DFT results

Mg2AuGa2 (space group C2/m, monoclinic) by DFT (r2SCAN) → Au-site Vzz -20.0 ×10²¹ V/m², η of the EFG at Au 0.84, unsigned quadrupole coupling constant (QCC) of Au 265 MHz, highest zero-field quadrupole resonance frequency of the Au nuclei 147 MHz